PBE run on GeBiInTe4, sheet, -1.2% uniaxial strain along a shortest lattice vector (remark: doubtful: the cells may differ in a second way, such as a distortion that only some of them made, so their differences needn't come from the stated change) finished: electron affinity (EA) = 5.08 eV
LDA run on GeSb2Se4, sheet, -2% biaxial strain in its plane (remark: doubtful) finished: electron affinity (EA) = 5.49 eV
PBE run on cobalt nickel bromide (CoNiBr4), sheet finished: electron affinity (EA) = 5.59 eV
LDA run on BiSbSeTe2, sheet (remark: doubtful) finished: electron affinity (EA) = 4.70 eV